DFT results

the BiAs3Se6(010) surface (space group P21/m) (5.7 Å film) was studied in HSE06 hybrid DFT, where its computed band gap equals 0.99 eV. the InAu2Sb(100) surface (space group Pmmn) (8.7 Å film) was studied in DFT (PBEsol), where its computed band gap equals 0.00 eV.